Computed values

HSE06 run on ordered Hf₀.₅Zr₀.₅O₂ (#7), Y_Zr–N_O, polar orthorhombic phase, Hf and Zr in alternate (001) planes, charge +3, spin 1/2, on the O site with 1 Hf and 2 Zr at a mean 2.11 Å, about C1 symmetry, nucleus: Zr with 7 O at 2.07 to 2.36 Å, 3.2 Å from the atom with the most spin finished: quadrupole interaction constant eQV_zz/h for zirconium-91 = 34.2 MHz, EFG asymmetry (Vxx − Vyy)/Vzz = 0.73, net spin within the atom's Voronoi cell = 0.008 electrons, spin-up minus spin-down s occupation in the atom's PAW sphere = 0.002 electrons, l = 1 component of the spin population in the atom's PAW sphere = 0.001 electrons, integrated d spin density inside the atomic PAW sphere = 0.003 electrons